We ran r2SCAN+rVV10 on the reaction H2O(g) → O(surface) + H2(g) on O-modified H:Si0.5Ge0.5(100)-(2×1) (13.1 O adsorbed per nm², initially one H per dimer atom) (in-plane supercell area: 1.23 nm2) (remark: this method missed its lab check on metals; a rebuilt layer, which a real surface needn't reach; one random arrangement of the alloy) and found that its mean differential reaction energy over the range from zero to this coverage is -1.38 eV.